Simulation summary

Within rSCAN, ordered Ta0.5Nb0.5O2 [Cmmm] is found to have a N(E) within ~0.2 eV of E_F of 0.459 states/eV per atom.
LaLuAl2O6 [I-42m] (+3% biaxial strain parallel to (001)) was studied in PBEsol0, where its theoretical lowest direct band-gap energy E_dir equals 6.295 eV.